crystal; system; method; remark; result
gas-phase oxidative addition of HF to Rh(acac) to give RhH(acac)F; acac: acetylacetonate; ωB97X-D3(BJ); a ground state's spin is unsure; "activation entropy at 298 K and 1 bar relative to the separated reactants on the singlet surface -151.3 J/(mol K); ZPVE term in the enthalpy barrier for the singlet channel with respect to infinitely separated reactants 0.0 kJ mol⁻¹"
gas-phase oxidative-addition pathway from RhCl(PF₃) + H₂S to RhH(SH)Cl(PF₃); -; ωB97X-D3(BJ); -; "activation entropy ΔS‡ at 298 K and 1 bar (triplet pathway, relative to isolated reactants) -134.3 J/(mol K); ΔZPE‡ relative to separated reactants (triplet path) -1.4 kJ mol⁻¹"
reaction of In(CH₃)₃ with CH₃CH₂OH to form In(CH₃CH₂O)(CH₃)₂ and CH₄ in the gas phase; -; ωB97X-D3(BJ); -; "activation entropy at 298 K and 1 bar relative to the separated reactants on the singlet surface -175.5 J/(mol K); ZPVE term in the enthalpy barrier for the singlet channel with respect to infinitely separated reactants -5.1 kJ mol⁻¹"
gas-phase reaction Al(N(CH3)2)2(Me-amd) → Al(CH3NC(CH2)NCH3)(N(CH3)2) + HN(CH3)2; Me-amd: N,N'-dimethylacetamidinate; PBE0-D3(BJ); "the same calculation in ωB97M-V missed its lab check on main-group barriers; the saddle lies below the separated products"; entropy of activation at 298 K and 1 bar for a single step -43 J/(mol K)